Calculated properties

oxidative addition reaction Ru(CH2CHCHCH2)(CO)2 + H2O → RuH(CH2CHCHCH2)(OH)(CO)2 in the gas phase by ωB97X-D3(BJ) (remark: a species has a lower, rearranged form) -> partial charge on the product's ruthenium atom (Hirshfeld scheme) 0.33 e